Relaxed structures from a DFT study of the reaction W(CO)6 → W(CO)5* + CO* (dissociative adsorption) on bare TiN(100)

They can include metastable forms and reference structures, such as a clean host or a free molecule. Learned potentials proposed many of the starting structures, and made any amorphous part.

A slab (C6N52O6Ti52W), relaxed in r2SCAN+rVV10 with the first 52 atoms held:
117
Lattice="10.77 0 0 0 10.77 0 0 0 25" pbc="T T F"
N 0 0 6
Ti 2.071 0.414 6
N 4.142 0.828 6
Ti 6.213 1.243 6
N 8.285 1.657 6
Ti 10.356 2.071 6
N 1.657 2.485 6
Ti 3.728 2.9 6
N 5.799 3.314 6
Ti 7.87 3.728 6
N 9.941 4.142 6
Ti 1.243 4.557 6
N 3.314 4.971 6
Ti 5.385 5.385 6
N 7.456 5.799 6
Ti 9.527 6.213 6
N 0.828 6.628 6
Ti 2.9 7.042 6
N 4.971 7.456 6
Ti 7.042 7.87 6
N 9.113 8.285 6
Ti 0.414 8.699 6
N 2.485 9.113 6
Ti 4.557 9.527 6
N 6.628 9.941 6
Ti 8.699 10.356 6
Ti 0 0 8.112
N 2.071 0.414 8.112
Ti 4.142 0.828 8.112
N 6.213 1.243 8.112
Ti 8.285 1.657 8.112
N 10.356 2.071 8.112
Ti 1.657 2.485 8.112
N 3.728 2.9 8.112
Ti 5.799 3.314 8.112
N 7.87 3.728 8.112
Ti 9.941 4.142 8.112
N 1.243 4.557 8.112
Ti 3.314 4.971 8.112
N 5.385 5.385 8.112
Ti 7.456 5.799 8.112
N 9.527 6.213 8.112
Ti 0.828 6.628 8.112
N 2.9 7.042 8.112
Ti 4.971 7.456 8.112
N 7.042 7.87 8.112
Ti 9.113 8.285 8.112
N 0.414 8.699 8.112
Ti 2.485 9.113 8.112
N 4.557 9.527 8.112
Ti 6.628 9.941 8.112
N 8.699 10.356 8.112
N 0 0 10.239
Ti 2.105 0.414 10.24
Ti 6.185 1.239 10.249
N 8.283 1.654 10.243
Ti 10.377 2.072 10.226
N 1.665 2.481 10.25
Ti 3.741 2.87 10.242
Ti 7.866 3.721 10.223
N 9.943 4.141 10.239
Ti 1.252 4.541 10.226
N 3.318 4.969 10.239
Ti 5.388 5.374 10.228
N 7.456 5.8 10.239
Ti 9.529 6.213 10.222
N 0.831 6.624 10.238
Ti 2.899 7.056 10.222
N 4.969 7.461 10.244
Ti 7.036 7.881 10.226
N 9.113 8.285 10.237
Ti 0.421 8.702 10.227
Ti 4.551 9.554 10.25
N 6.622 9.944 10.241
Ti 8.678 10.354 10.221
N 4.141 0.829 10.285
N 5.802 3.31 10.256
N 2.488 9.114 10.256
Ti 8.299 1.655 12.231
Ti 9.936 4.144 12.234
Ti 3.318 4.974 12.229
Ti 7.462 5.805 12.232
Ti 0.826 6.618 12.232
Ti 4.975 7.448 12.233
Ti 9.116 8.283 12.229
Ti -0.001 10.765 12.227
N 2.019 0.364 12.291
Ti 1.612 2.515 12.34
N 3.755 2.966 12.292
Ti 5.831 3.333 12.299
Ti 2.478 9.081 12.298
Ti 6.638 9.933 12.292
N 6.234 1.252 12.359
N 10.349 2.069 12.383
N 7.884 3.732 12.376
N 1.241 4.565 12.382
N 5.391 5.396 12.378
N 9.529 6.214 12.381
N 2.901 7.033 12.373
N 7.048 7.857 12.361
N 0.403 8.689 12.376
N 4.555 9.506 12.362
N 8.708 10.353 12.355
Ti 4.098 0.857 12.505
C 3.093 1.527 14.247
O 2.067 2.21 14.366
O 6.713 9.887 14.535
O 5.82 3.235 14.744
O 2.57 9.128 14.746
C 5.812 10.489 14.996
C 5.33 2.36 15.346
C 3.19 9.916 15.348
W 4.351 0.693 15.891
C 2.895 1.659 17.024
O 2.086 2.19 17.624
C 5.181 0.144 17.658
O 5.64 10.61 18.664

A slab (C6N52O6Ti52W), relaxed in r2SCAN+rVV10 with the first 52 atoms held:
117
Lattice="10.77 0 0 0 10.77 0 0 0 25" pbc="T T F"
N 0 0 6
Ti 2.071 0.414 6
N 4.142 0.828 6
Ti 6.213 1.243 6
N 8.285 1.657 6
Ti 10.356 2.071 6
N 1.657 2.485 6
Ti 3.728 2.9 6
N 5.799 3.314 6
Ti 7.87 3.728 6
N 9.941 4.142 6
Ti 1.243 4.557 6
N 3.314 4.971 6
Ti 5.385 5.385 6
N 7.456 5.799 6
Ti 9.527 6.213 6
N 0.828 6.628 6
Ti 2.9 7.042 6
N 4.971 7.456 6
Ti 7.042 7.87 6
N 9.113 8.285 6
Ti 0.414 8.699 6
N 2.485 9.113 6
Ti 4.557 9.527 6
N 6.628 9.941 6
Ti 8.699 10.356 6
Ti 0 0 8.112
N 2.071 0.414 8.112
Ti 4.142 0.828 8.112
N 6.213 1.243 8.112
Ti 8.285 1.657 8.112
N 10.356 2.071 8.112
Ti 1.657 2.485 8.112
N 3.728 2.9 8.112
Ti 5.799 3.314 8.112
N 7.87 3.728 8.112
Ti 9.941 4.142 8.112
N 1.243 4.557 8.112
Ti 3.314 4.971 8.112
N 5.385 5.385 8.112
Ti 7.456 5.799 8.112
N 9.527 6.213 8.112
Ti 0.828 6.628 8.112
N 2.9 7.042 8.112
Ti 4.971 7.456 8.112
N 7.042 7.87 8.112
Ti 9.113 8.285 8.112
N 0.414 8.699 8.112
Ti 2.485 9.113 8.112
N 4.557 9.527 8.112
Ti 6.628 9.941 8.112
N 8.699 10.356 8.112
N 10.767 0.002 10.243
Ti 2.064 0.419 10.222
N 4.143 0.828 10.239
Ti 6.225 1.249 10.226
N 8.287 1.663 10.241
Ti 10.352 2.1 10.249
Ti 3.717 2.897 10.228
N 5.804 3.316 10.244
Ti 7.897 3.733 10.25
Ti 1.213 4.544 10.242
N 3.312 4.967 10.239
Ti 5.399 5.386 10.222
Ti 9.527 6.179 10.24
N 0.824 6.62 10.249
Ti 2.885 7.033 10.226
N 4.967 7.454 10.238
Ti 7.045 7.864 10.227
N 9.113 8.284 10.239
Ti 0.415 8.677 10.226
N 2.484 9.112 10.239
Ti 4.556 9.526 10.222
N 6.628 9.942 10.237
Ti 8.697 10.376 10.221
N 1.653 2.483 10.256
N 9.942 4.144 10.285
N 7.457 5.797 10.256
Ti 4.148 0.823 12.232
Ti 5.791 3.309 12.233
Ti 3.317 4.966 12.229
Ti 4.961 7.459 12.232
Ti 9.109 8.285 12.227
Ti 2.487 9.119 12.234
Ti 6.626 9.938 12.229
Ti 10.768 10.755 12.231
Ti 8.276 1.647 12.292
Ti 1.676 2.454 12.299
N 1.309 4.53 12.292
Ti 7.423 5.806 12.298
N 9.477 6.265 12.291
Ti 0.858 6.672 12.339
N 2.075 0.401 12.376
N 6.2 1.237 12.361
N 10.365 2.051 12.359
N 3.739 2.893 12.378
N 7.849 3.729 12.362
N 5.376 5.384 12.373
N 2.908 7.044 12.382
N 7.032 7.882 12.376
N 0.412 8.706 12.383
N 4.557 9.526 12.381
N 8.696 10.346 12.355
Ti 9.97 4.186 12.505
C 10.64 5.191 14.247
O 0.553 6.218 14.366
O 8.232 1.571 14.535
O 1.572 2.461 14.744
O 7.467 5.713 14.745
C 8.831 2.473 14.997
C 0.699 2.953 15.347
C 8.257 5.095 15.347
W 9.804 3.936 15.892
C 0.006 5.388 17.023
O 0.545 6.193 17.622
C 9.254 3.112 17.662
O 8.949 2.656 18.668

A slab (C6N52O6Ti52W), relaxed in r2SCAN+rVV10 with the first 52 atoms held:
117
Lattice="10.77 0 0 0 10.77 0 0 0 25" pbc="T T F"
N 0 0 6
Ti 2.071 0.414 6
N 4.142 0.828 6
Ti 6.213 1.243 6
N 8.285 1.657 6
Ti 10.356 2.071 6
N 1.657 2.485 6
Ti 3.728 2.9 6
N 5.799 3.314 6
Ti 7.87 3.728 6
N 9.941 4.142 6
Ti 1.243 4.557 6
N 3.314 4.971 6
Ti 5.385 5.385 6
N 7.456 5.799 6
Ti 9.527 6.213 6
N 0.828 6.628 6
Ti 2.9 7.042 6
N 4.971 7.456 6
Ti 7.042 7.87 6
N 9.113 8.285 6
Ti 0.414 8.699 6
N 2.485 9.113 6
Ti 4.557 9.527 6
N 6.628 9.941 6
Ti 8.699 10.356 6
Ti 0 0 8.112
N 2.071 0.414 8.112
Ti 4.142 0.828 8.112
N 6.213 1.243 8.112
Ti 8.285 1.657 8.112
N 10.356 2.071 8.112
Ti 1.657 2.485 8.112
N 3.728 2.9 8.112
Ti 5.799 3.314 8.112
N 7.87 3.728 8.112
Ti 9.941 4.142 8.112
N 1.243 4.557 8.112
Ti 3.314 4.971 8.112
N 5.385 5.385 8.112
Ti 7.456 5.799 8.112
N 9.527 6.213 8.112
Ti 0.828 6.628 8.112
N 2.9 7.042 8.112
Ti 4.971 7.456 8.112
N 7.042 7.87 8.112
Ti 9.113 8.285 8.112
N 0.414 8.699 8.112
Ti 2.485 9.113 8.112
N 4.557 9.527 8.112
Ti 6.628 9.941 8.112
N 8.699 10.356 8.112
N 10.769 0 10.238
Ti 2.07 0.416 10.225
N 4.143 0.828 10.24
Ti 6.212 1.254 10.229
N 8.281 1.659 10.242
Ti 10.351 2.07 10.222
N 1.658 2.487 10.24
Ti 3.741 2.906 10.229
N 5.799 3.318 10.249
Ti 7.854 3.737 10.246
N 9.938 4.142 10.24
Ti 1.244 4.556 10.222
N 3.319 4.973 10.242
Ti 9.514 6.211 10.222
N 0.83 6.627 10.24
Ti 2.918 7.044 10.228
N 4.974 7.453 10.248
Ti 7.03 7.853 10.244
N 9.109 8.283 10.24
Ti 0.416 8.699 10.223
N 2.487 9.113 10.238
Ti 4.56 9.518 10.229
N 6.627 9.94 10.243
Ti 8.697 10.353 10.223
Ti 5.398 5.387 10.26
N 7.455 5.798 10.253
Ti -0.001 0 12.233
Ti 4.139 0.823 12.232
Ti 8.287 1.659 12.236
Ti 1.656 2.484 12.232
Ti 9.948 4.139 12.233
Ti 3.307 4.971 12.234
Ti 0.828 6.629 12.229
Ti 9.116 8.289 12.233
Ti 2.479 9.115 12.232
Ti 6.631 9.943 12.236
Ti 5.791 3.298 12.298
Ti 7.475 5.801 12.298
Ti 4.96 7.469 12.298
N 2.068 0.414 12.388
N 6.213 1.232 12.374
N 10.357 2.069 12.386
N 3.712 2.895 12.369
N 7.885 3.719 12.384
N 1.242 4.556 12.388
N 5.378 5.383 12.393
N 9.545 6.217 12.351
N 2.885 7.041 12.368
N 7.052 7.884 12.384
N 0.414 8.7 12.388
N 4.551 9.538 12.373
N 8.701 10.357 12.387
O 5.605 3.204 14.625
O 4.751 7.488 14.624
O 7.852 5.875 14.665
C 5.484 3.952 15.505
C 4.93 6.752 15.506
C 7.215 5.748 15.632
W 5.633 5.437 16.869
C 3.791 5.08 17.701
O 2.746 4.88 18.124
C 6.588 4.173 18.191
C 6.046 6.967 18.188
O 7.13 3.486 18.927
O 6.293 7.808 18.924

A slab (C6N52O6Ti52W), relaxed in r2SCAN+rVV10 with the first 52 atoms held:
117
Lattice="10.77 0 0 0 10.77 0 0 0 25" pbc="T T F"
N 0 0 6
Ti 2.071 0.414 6
N 4.142 0.828 6
Ti 6.214 1.243 6
N 8.285 1.657 6
Ti 10.356 2.071 6
N 1.657 2.485 6
Ti 3.728 2.9 6
N 5.799 3.314 6
Ti 7.87 3.728 6
N 9.942 4.142 6
Ti 1.243 4.557 6
N 3.314 4.971 6
Ti 5.385 5.385 6
N 7.456 5.799 6
Ti 9.527 6.214 6
N 0.828 6.628 6
Ti 2.9 7.042 6
N 4.971 7.456 6
Ti 7.042 7.87 6
N 9.113 8.285 6
Ti 0.414 8.699 6
N 2.485 9.113 6
Ti 4.557 9.527 6
N 6.628 9.942 6
Ti 8.699 10.356 6
Ti 0 0 8.112
N 2.071 0.414 8.112
Ti 4.142 0.828 8.112
N 6.214 1.243 8.112
Ti 8.285 1.657 8.112
N 10.356 2.071 8.112
Ti 1.657 2.485 8.112
N 3.728 2.9 8.112
Ti 5.799 3.314 8.112
N 7.87 3.728 8.112
Ti 9.942 4.142 8.112
N 1.243 4.557 8.112
Ti 3.314 4.971 8.112
N 5.385 5.385 8.112
Ti 7.456 5.799 8.112
N 9.527 6.214 8.112
Ti 0.828 6.628 8.112
N 2.9 7.042 8.112
Ti 4.971 7.456 8.112
N 7.042 7.87 8.112
Ti 9.113 8.285 8.112
N 0.414 8.699 8.112
Ti 2.485 9.113 8.112
N 4.557 9.527 8.112
Ti 6.628 9.942 8.112
N 8.699 10.356 8.112
N 0.001 -0.001 10.242
Ti 2.07 0.422 10.23
N 4.141 0.828 10.241
Ti 6.211 1.243 10.224
N 8.287 1.658 10.242
Ti 10.369 2.077 10.233
N 1.656 2.487 10.242
Ti 3.714 2.897 10.236
N 5.797 3.314 10.242
Ti 7.874 3.729 10.224
N 9.944 4.144 10.244
Ti 1.243 4.557 10.244
N 3.313 4.97 10.243
Ti 5.382 5.384 10.225
N 7.458 5.799 10.243
Ti 9.541 6.215 10.235
N 0.829 6.626 10.242
Ti 2.887 7.037 10.234
N 4.968 7.455 10.242
Ti 7.044 7.87 10.224
N 9.114 8.285 10.241
Ti 0.417 8.69 10.229
N 2.485 9.114 10.242
Ti 4.557 9.526 10.226
N 6.628 9.942 10.24
Ti 8.698 10.358 10.226
Ti 4.147 0.828 12.236
Ti 8.283 1.659 12.236
Ti 5.801 3.314 12.238
Ti 9.941 4.143 12.24
Ti 3.314 4.97 12.237
Ti 7.455 5.797 12.237
Ti 4.971 7.456 12.236
Ti 9.111 8.285 12.235
Ti 2.488 9.116 12.235
Ti 6.629 9.942 12.235
Ti 10.767 10.769 12.234
Ti 1.662 2.47 12.289
Ti 0.828 6.643 12.289
N 2.075 0.404 12.375
N 6.216 1.242 12.389
N 10.345 2.068 12.38
N 3.739 2.9 12.384
N 7.87 3.728 12.376
N 1.244 4.557 12.378
N 5.387 5.385 12.388
N 9.517 6.213 12.382
N 2.91 7.045 12.383
N 7.041 7.871 12.389
N 0.412 8.71 12.375
N 4.559 9.527 12.389
N 8.698 10.356 12.389
O 1.566 2.44 14.614
O 0.737 6.637 14.616
C 0.982 3.091 15.377
C 0.449 5.813 15.381
O 7.879 3.76 15.606
C 8.953 3.963 15.948
W 0.066 4.323 16.692
C 1.884 4.664 17.581
C 10.548 2.762 18.011
C 9.995 5.659 18.022
O 2.888 4.85 18.096
O 10.415 1.896 18.747
O 9.556 6.41 18.764

A slab (C6N52O6Ti52W), relaxed in r2SCAN+rVV10 with the first 52 atoms held:
117
Lattice="10.77 0 0 0 10.77 0 0 0 25" pbc="T T F"
N 0 0 6
Ti 2.071 0.414 6
N 4.142 0.828 6
Ti 6.213 1.243 6
N 8.285 1.657 6
Ti 10.356 2.071 6
N 1.657 2.485 6
Ti 3.728 2.9 6
N 5.799 3.314 6
Ti 7.87 3.728 6
N 9.941 4.142 6
Ti 1.243 4.557 6
N 3.314 4.971 6
Ti 5.385 5.385 6
N 7.456 5.799 6
Ti 9.527 6.213 6
N 0.828 6.628 6
Ti 2.9 7.042 6
N 4.971 7.456 6
Ti 7.042 7.87 6
N 9.113 8.285 6
Ti 0.414 8.699 6
N 2.485 9.113 6
Ti 4.557 9.527 6
N 6.628 9.941 6
Ti 8.699 10.356 6
Ti 0 0 8.112
N 2.071 0.414 8.112
Ti 4.142 0.828 8.112
N 6.213 1.243 8.112
Ti 8.285 1.657 8.112
N 10.356 2.071 8.112
Ti 1.657 2.485 8.112
N 3.728 2.9 8.112
Ti 5.799 3.314 8.112
N 7.87 3.728 8.112
Ti 9.941 4.142 8.112
N 1.243 4.557 8.112
Ti 3.314 4.971 8.112
N 5.385 5.385 8.112
Ti 7.456 5.799 8.112
N 9.527 6.213 8.112
Ti 0.828 6.628 8.112
N 2.9 7.042 8.112
Ti 4.971 7.456 8.112
N 7.042 7.87 8.112
Ti 9.113 8.285 8.112
N 0.414 8.699 8.112
Ti 2.485 9.113 8.112
N 4.557 9.527 8.112
Ti 6.628 9.941 8.112
N 8.699 10.356 8.112
N 0.003 0 10.247
Ti 2.068 0.423 10.246
N 4.138 0.83 10.244
Ti 6.208 1.244 10.219
N 8.29 1.658 10.24
Ti 10.382 2.093 10.248
N 1.654 2.489 10.22
Ti 3.693 2.907 10.247
N 5.796 3.314 10.24
Ti 7.888 3.735 10.22
Ti 5.368 5.381 10.224
N 7.459 5.8 10.241
Ti 9.555 6.217 10.24
Ti 2.873 7.031 10.238
N 4.967 7.453 10.241
Ti 7.059 7.872 10.224
N 9.119 8.282 10.247
Ti 0.42 8.681 10.237
N 2.482 9.111 10.248
Ti 4.542 9.52 10.223
N 6.626 9.941 10.237
Ti 8.706 10.346 10.223
N 9.948 4.147 10.256
Ti 1.243 4.554 10.268
N 3.307 4.97 10.256
N 0.83 6.624 10.276
Ti 4.154 0.825 12.237
Ti 8.284 1.657 12.231
Ti 5.801 3.313 12.231
Ti 7.453 5.8 12.229
Ti 4.972 7.457 12.229
Ti 6.628 9.942 12.23
Ti 10.762 10.762 12.237
Ti 1.658 2.473 12.334
Ti 9.923 4.132 12.33
N 1.241 4.563 12.343
Ti 3.336 4.966 12.33
N 9.511 6.213 12.336
N 2.916 7.046 12.334
Ti 9.094 8.295 12.318
N 0.41 8.713 12.334
Ti 2.496 9.133 12.319
N 2.077 0.399 12.353
N 6.215 1.241 12.378
N 10.329 2.055 12.362
N 3.759 2.894 12.362
N 7.857 3.725 12.36
N 5.399 5.387 12.361
Ti 0.83 6.627 12.4
N 7.03 7.87 12.36
N 4.57 9.53 12.363
N 8.691 10.366 12.361
C 1.678 2.367 14.51
O 9.924 4.197 14.538
O 3.308 5.027 14.537
O 9.129 8.284 14.531
O 2.469 9.111 14.533
C 10.527 5.072 15.07
C 2.417 5.604 15.069
C 10.012 7.699 15.067
C 1.88 8.229 15.068
O 1.698 2.258 15.637
W 0.826 6.646 15.606
C 0.825 6.647 17.631
O 0.824 6.652 18.778

A slab (C6N52O6Ti52W), relaxed in r2SCAN+rVV10 with the first 52 atoms held:
117
Lattice="10.77 0 0 0 10.77 0 0 0 25" pbc="T T F"
N 0 0 6
Ti 2.071 0.414 6
N 4.142 0.828 6
Ti 6.213 1.243 6
N 8.285 1.657 6
Ti 10.356 2.071 6
N 1.657 2.485 6
Ti 3.728 2.9 6
N 5.799 3.314 6
Ti 7.87 3.728 6
N 9.941 4.142 6
Ti 1.243 4.557 6
N 3.314 4.971 6
Ti 5.385 5.385 6
N 7.456 5.799 6
Ti 9.527 6.213 6
N 0.828 6.628 6
Ti 2.9 7.042 6
N 4.971 7.456 6
Ti 7.042 7.87 6
N 9.113 8.285 6
Ti 0.414 8.699 6
N 2.485 9.113 6
Ti 4.557 9.527 6
N 6.628 9.941 6
Ti 8.699 10.356 6
Ti 0 0 8.112
N 2.071 0.414 8.112
Ti 4.142 0.828 8.112
N 6.213 1.243 8.112
Ti 8.285 1.657 8.112
N 10.356 2.071 8.112
Ti 1.657 2.485 8.112
N 3.728 2.9 8.112
Ti 5.799 3.314 8.112
N 7.87 3.728 8.112
Ti 9.941 4.142 8.112
N 1.243 4.557 8.112
Ti 3.314 4.971 8.112
N 5.385 5.385 8.112
Ti 7.456 5.799 8.112
N 9.527 6.213 8.112
Ti 0.828 6.628 8.112
N 2.9 7.042 8.112
Ti 4.971 7.456 8.112
N 7.042 7.87 8.112
Ti 9.113 8.285 8.112
N 0.414 8.699 8.112
Ti 2.485 9.113 8.112
N 4.557 9.527 8.112
Ti 6.628 9.941 8.112
N 8.699 10.356 8.112
N 0 0 10.241
Ti 2.074 0.422 10.222
N 4.143 0.83 10.249
Ti 6.207 1.262 10.244
N 8.283 1.659 10.245
Ti 10.355 2.078 10.224
N 5.8 3.316 10.22
N 9.941 4.145 10.248
Ti 1.255 4.574 10.236
Ti 5.386 5.375 10.243
Ti 9.526 6.211 10.231
N 0.828 6.628 10.248
Ti 2.909 7.029 10.218
Ti 7.031 7.845 10.232
N 9.108 8.281 10.243
Ti 0.413 8.685 10.227
N 2.485 9.113 10.237
Ti 4.562 9.513 10.222
N 6.626 9.936 10.246
Ti 8.695 10.352 10.227
N 1.662 2.495 10.251
Ti 3.75 2.92 10.252
Ti 7.845 3.737 10.255
N 3.32 4.973 10.275
N 7.455 5.794 10.259
N 4.969 7.45 10.268
Ti 0.009 0.003 12.233
Ti 4.132 0.817 12.246
Ti 8.297 1.645 12.239
Ti 9.946 4.143 12.244
Ti 9.108 8.288 12.239
Ti 2.487 9.114 12.227
Ti 6.614 9.932 12.244
Ti 1.672 2.5 12.252
Ti 5.801 3.287 12.329
Ti 3.33 5.002 12.347
N 5.399 5.374 12.281
Ti 7.461 5.8 12.332
Ti 0.814 6.638 12.315
N 2.876 7.065 12.266
N 2.07 0.417 12.38
N 6.221 1.205 12.366
N 10.36 2.07 12.382
N 3.715 2.894 12.372
N 7.903 3.719 12.365
N 1.249 4.555 12.38
N 9.526 6.217 12.372
Ti 4.953 7.444 12.361
N 7.035 7.88 12.367
N 0.408 8.718 12.357
N 4.547 9.524 12.358
N 8.702 10.353 12.382
C 6.026 3.03 14.489
O 7.103 5.861 14.52
O 1.093 6.761 14.512
C 6.009 6.108 14.919
C 2.195 6.691 14.949
C 3.532 4.497 15.441
W 4.112 6.453 15.38
C 4.54 8.447 15.419
O 3.117 3.421 15.547
O 4.789 9.575 15.489
O 6.283 2.755 15.558
C 4.146 6.464 17.369
O 4.175 6.464 18.516

A slab (C6N52O6Ti52W), relaxed in r2SCAN+rVV10 with the first 52 atoms held:
117
Lattice="10.77 0 0 0 10.77 0 0 0 25" pbc="T T F"
N 0 0 6
Ti 2.071 0.414 6
N 4.142 0.828 6
Ti 6.213 1.243 6
N 8.285 1.657 6
Ti 10.356 2.071 6
N 1.657 2.485 6
Ti 3.728 2.9 6
N 5.799 3.314 6
Ti 7.87 3.728 6
N 9.941 4.142 6
Ti 1.243 4.557 6
N 3.314 4.971 6
Ti 5.385 5.385 6
N 7.456 5.799 6
Ti 9.527 6.213 6
N 0.828 6.628 6
Ti 2.9 7.042 6
N 4.971 7.456 6
Ti 7.042 7.87 6
N 9.113 8.285 6
Ti 0.414 8.699 6
N 2.485 9.113 6
Ti 4.557 9.527 6
N 6.628 9.941 6
Ti 8.699 10.356 6
Ti 0 0 8.112
N 2.071 0.414 8.112
Ti 4.142 0.828 8.112
N 6.213 1.243 8.112
Ti 8.285 1.657 8.112
N 10.356 2.071 8.112
Ti 1.657 2.485 8.112
N 3.728 2.9 8.112
Ti 5.799 3.314 8.112
N 7.87 3.728 8.112
Ti 9.941 4.142 8.112
N 1.243 4.557 8.112
Ti 3.314 4.971 8.112
N 5.385 5.385 8.112
Ti 7.456 5.799 8.112
N 9.527 6.213 8.112
Ti 0.828 6.628 8.112
N 2.9 7.042 8.112
Ti 4.971 7.456 8.112
N 7.042 7.87 8.112
Ti 9.113 8.285 8.112
N 0.414 8.699 8.112
Ti 2.485 9.113 8.112
N 4.557 9.527 8.112
Ti 6.628 9.941 8.112
N 8.699 10.356 8.112
N -0.001 0.002 10.237
Ti 2.073 0.416 10.224
N 4.145 0.828 10.24
Ti 6.208 1.271 10.243
N 8.281 1.661 10.247
Ti 10.346 2.086 10.222
N 1.658 2.488 10.239
Ti 3.751 2.91 10.243
N 5.803 3.322 10.23
Ti 1.224 4.554 10.225
N 3.317 4.973 10.248
Ti 9.503 6.206 10.244
N 0.826 6.625 10.242
Ti 2.919 7.042 10.225
Ti 7.044 7.843 10.242
N 9.111 8.279 10.244
Ti 0.404 8.691 10.222
N 2.486 9.111 10.239
Ti 4.566 9.514 10.224
N 6.63 9.94 10.242
Ti 8.699 10.34 10.222
Ti 7.859 3.753 10.25
N 9.935 4.144 10.254
Ti 5.412 5.383 10.25
N 7.456 5.799 10.288
N 4.976 7.452 10.254
Ti 0.004 0.002 12.229
Ti 4.137 0.821 12.234
Ti 8.291 1.652 12.236
Ti 1.656 2.487 12.233
Ti 3.307 4.978 12.238
Ti 0.828 6.625 12.232
Ti 2.485 9.111 12.232
Ti 6.626 9.941 12.232
Ti 5.794 3.307 12.345
N 7.879 3.719 12.341
Ti 9.945 4.129 12.346
N 5.373 5.39 12.342
N 9.545 6.221 12.341
Ti 4.958 7.455 12.346
N 7.042 7.888 12.339
Ti 9.13 8.309 12.307
N 2.07 0.412 12.378
N 6.217 1.214 12.359
N 10.36 2.058 12.36
N 3.698 2.892 12.36
N 1.252 4.558 12.366
Ti 7.459 5.803 12.426
N 2.887 7.042 12.361
N 0.43 8.705 12.353
N 4.552 9.536 12.364
N 8.701 10.37 12.354
C 5.501 2.872 14.465
O 9.817 4.13 14.499
O 5.013 7.341 14.499
O 9.183 8.389 14.523
C 8.968 4.778 15.044
C 5.937 6.804 15.042
C 8.577 7.477 14.975
O 5.153 2.353 15.415
W 7.574 5.973 15.724
C 6.609 4.535 16.864
C 8.066 6.702 17.53
O 6.125 3.815 17.611
O 8.383 7.173 18.529

A slab (C6N52O6Ti52W), relaxed in r2SCAN+rVV10 with the first 52 atoms held:
117
Lattice="10.77 0 0 0 10.77 0 0 0 25" pbc="T T F"
N 0 0 6
Ti 2.071 0.414 6
N 4.142 0.828 6
Ti 6.214 1.243 6
N 8.285 1.657 6
Ti 10.356 2.071 6
N 1.657 2.485 6
Ti 3.728 2.9 6
N 5.799 3.314 6
Ti 7.87 3.728 6
N 9.942 4.142 6
Ti 1.243 4.557 6
N 3.314 4.971 6
Ti 5.385 5.385 6
N 7.456 5.799 6
Ti 9.527 6.214 6
N 0.828 6.628 6
Ti 2.9 7.042 6
N 4.971 7.456 6
Ti 7.042 7.87 6
N 9.113 8.285 6
Ti 0.414 8.699 6
N 2.485 9.113 6
Ti 4.557 9.527 6
N 6.628 9.942 6
Ti 8.699 10.356 6
Ti 0 0 8.112
N 2.071 0.414 8.112
Ti 4.142 0.828 8.112
N 6.214 1.243 8.112
Ti 8.285 1.657 8.112
N 10.356 2.071 8.112
Ti 1.657 2.485 8.112
N 3.728 2.9 8.112
Ti 5.799 3.314 8.112
N 7.87 3.728 8.112
Ti 9.942 4.142 8.112
N 1.243 4.557 8.112
Ti 3.314 4.971 8.112
N 5.385 5.385 8.112
Ti 7.456 5.799 8.112
N 9.527 6.214 8.112
Ti 0.828 6.628 8.112
N 2.9 7.042 8.112
Ti 4.971 7.456 8.112
N 7.042 7.87 8.112
Ti 9.113 8.285 8.112
N 0.414 8.699 8.112
Ti 2.485 9.113 8.112
N 4.557 9.527 8.112
Ti 6.628 9.942 8.112
N 8.699 10.356 8.112
Ti 2.062 0.437 10.246
N 4.141 0.829 10.246
Ti 6.222 1.246 10.229
N 1.65 2.487 10.223
Ti 3.698 2.895 10.243
N 5.796 3.312 10.239
Ti 7.886 3.732 10.216
N 3.313 4.968 10.248
Ti 5.399 5.387 10.226
Ti 9.529 6.215 10.23
Ti 2.889 7.032 10.221
N 4.974 7.455 10.245
Ti 7.062 7.863 10.231
N 9.116 8.287 10.248
Ti 0.404 8.688 10.24
N 2.482 9.113 10.245
Ti 4.557 9.526 10.226
N 6.63 9.941 10.243
Ti 8.701 10.359 10.229
N -0.001 0.001 10.252
N 8.288 1.659 10.251
Ti 10.366 2.084 10.256
N 9.942 4.146 10.265
Ti 1.231 4.539 10.255
N 7.462 5.797 10.263
N 0.829 6.624 10.253
Ti 4.146 0.826 12.241
Ti 5.797 3.314 12.231
Ti 3.326 4.975 12.245
Ti 4.979 7.449 12.239
Ti 2.484 9.11 12.239
Ti 6.629 9.943 12.238
Ti 10.764 10.764 12.248
Ti 8.287 1.656 12.322
N 7.846 3.712 12.273
Ti 9.909 4.163 12.332
N 1.244 4.57 12.336
Ti 7.463 5.784 12.337
N 9.543 6.24 12.273
Ti 0.846 6.619 12.318
Ti 9.112 8.296 12.313
N 2.078 0.39 12.377
N 6.201 1.239 12.375
N 10.338 2.07 12.353
Ti 1.644 2.493 12.351
N 3.749 2.902 12.372
N 5.389 5.382 12.369
N 2.914 7.042 12.372
N 7.027 7.868 12.352
N 0.424 8.71 12.378
N 4.559 9.525 12.383
N 8.695 10.359 12.367
O 8.414 2.028 14.532
C 1.579 2.546 14.522
O 8.895 8.099 14.533
O 0.744 6.231 14.576
C 8.62 3.126 14.935
C 10.575 5.604 14.943
C 8.683 7.006 14.943
W 8.701 5.069 15.37
C 6.661 5.08 15.496
O 5.509 5.119 15.563
O 1.53 2.58 15.655
C 8.93 5.009 17.35
O 9.078 4.998 18.488
